compound  symmetry  functional  result
SrAuSi<sub>3</sub>  I4mm, #107  r²SCAN  states at the Fermi level per eV per atom of its element (Sr 4d) 0.12; states at the Fermi level per eV per atom of its element (Au 5d) 0.066; states at the Fermi level per eV per atom of its element (Si 3p) 0.25
TiNi12Si3  P4/mmm  r²SCAN  states at the Fermi level per eV per atom of its element (Ti 3d) 0.13; states at the Fermi level per eV per atom of its element (Ni 3d) 0.54; states at the Fermi level per eV per atom of its element (Si 3p) 0.11
MgHfIrZn  F-43m  r²SCAN  states at the Fermi level per eV per atom of its element (Hf 5d) 1.09; states at the Fermi level per eV per atom of its element (Ir 5d) 0.39; states at the Fermi level per eV per atom of its element (Zn 3d) 0.023
WNi<sub>9</sub>Al<sub>2</sub>  P4/mmm, #123  r²SCAN  states at the Fermi level per eV per atom of its element (W 5d) 0.38; states at the Fermi level per eV per atom of its element (Ni 3d) 0.22; states at the Fermi level per eV per atom of its element (Al 3p) 0.12